Computed values

With DFT-PBEsol, we obtain for K2MnBr4 (I4/mmm, No. 139) (remark: not the ground state) a volume of 31.8 Å³/atom.